monoclinic Sr8Ru3N8 (C2/m, no. 12) / HSE06 hybrid DFT / calculated direct gap Eg^dir 0.13 eV
NaSmCoWO6 (P21) / HSE06 hybrid DFT (remark: 4f levels left out) / calculated direct gap Eg^dir 3.59 eV
β-nickel diarsenate / GW (G0W0@r2SCAN) / calculated direct gap Eg^dir 4.44 eV / calculated energy gap including spin-orbit interaction 4.38 eV / spectral weight of the quasiparticle peak at the VBM 0.70 / Z factor at the conduction band edge 0.81
trigonal Sr3Al2ZrO8 (P-3m1, no. 164) / HSE06 hybrid DFT / calculated direct gap Eg^dir 5.15 eV / calculated energy gap including spin-orbit interaction 5.06 eV
tetragonal Rb2SeBr4Cl2 (I4/mmm, no. 139) / HSE06 hybrid DFT / calculated direct gap Eg^dir 2.85 eV / calculated energy gap including spin-orbit interaction 2.38 eV
Rb2MnZr3O8 (R3m) / HSE06 hybrid DFT / calculated direct gap Eg^dir 4.14 eV
monoclinic Pt(NH3)2(OH)Cl·H2O (P2_1/c, no. 14) / HSE06 hybrid DFT / calculated direct gap Eg^dir 4.65 eV / calculated energy gap including spin-orbit interaction 4.51 eV / calculated lowest direct bandgap including spin-orbit interaction 4.51 eV
Rb2(NH3)2C2 (C2/m) / HSE06 hybrid DFT / calculated direct gap Eg^dir 5.21 eV / calculated energy gap including spin-orbit interaction 5.21 eV
rhombohedral Ag2MgMnCl6 (R3, no. 146) / HSE06 hybrid DFT / calculated direct gap Eg^dir 4.39 eV
triclinic C5H5F5O2Zn (P-1, no. 2) / r2SCAN+rVV10 / calculated direct gap Eg^dir 3.40 eV
tetragonal Sr3AlHO4 (I4/mcm, no. 140) / HSE06 hybrid DFT / calculated direct gap Eg^dir 6.06 eV / calculated energy gap including spin-orbit interaction 6.05 eV
PbSb2O6-type calcium metaantimonate (P-31m, no. 162) / HSE06 hybrid DFT / calculated direct gap Eg^dir 5.10 eV / calculated energy gap including spin-orbit interaction 4.79 eV / calculated lowest direct bandgap including spin-orbit interaction 5.11 eV [measured: band gap 3.6 eV (layered structure)]
Cs2Li2GeCl6 (C2/m) / r2SCAN+rVV10 / calculated direct gap Eg^dir 4.03 eV
Cd3SnCl8 (R-3m) / HSE06 hybrid DFT / calculated direct gap Eg^dir 4.26 eV / calculated energy gap including spin-orbit interaction 3.34 eV / calculated lowest direct bandgap including spin-orbit interaction 4.25 eV
triclinic Gd6RuCl10 (P-1, no. 2) / r2SCAN+rVV10 / calculated direct gap Eg^dir 0.30 eV
ZnFeSi4O10 (P4/ncc) / r2SCAN+U / calculated direct gap Eg^dir 3.58 eV
K2HgBr2F2 (I4/mmm) / HSE06 hybrid DFT / calculated direct gap Eg^dir 3.92 eV / calculated energy gap including spin-orbit interaction 3.23 eV / calculated lowest direct bandgap including spin-orbit interaction 3.76 eV
tetragonal CsAgBrCl (P4/nmm, no. 129) / HSE06 hybrid DFT / calculated direct gap Eg^dir 3.86 eV / calculated energy gap including spin-orbit interaction 3.14 eV
monoclinic Na3Mn2PaTe6 (C2/m, no. 12) / r2SCAN+rVV10 / calculated direct gap Eg^dir 0.93 eV / calculated energy gap including spin-orbit interaction 0.76 eV
monoclinic La2CoCrO6 (P2_1/c, no. 14) / HSE06 hybrid DFT / calculated direct gap Eg^dir 2.98 eV
triclinic Ho2Te5O13 (P-1, no. 2) / HSE06 hybrid DFT (remark: 4f levels left out) / calculated direct gap Eg^dir 4.27 eV / calculated energy gap including spin-orbit interaction 4.13 eV / calculated lowest direct bandgap including spin-orbit interaction 4.23 eV
triclinic ErMoO4Br (P-1, no. 2) / HSE06 hybrid DFT (remark: 4f levels left out) / calculated direct gap Eg^dir 3.27 eV
double perovskite Ba2ZnMoO6 / r2SCAN meta-GGA / calculated direct gap Eg^dir 2.71 eV
Fr2NaInCl6 (Fm-3m) / HSE06 hybrid DFT / calculated direct gap Eg^dir 4.53 eV / calculated energy gap including spin-orbit interaction 4.50 eV / calculated lowest direct bandgap including spin-orbit interaction 4.50 eV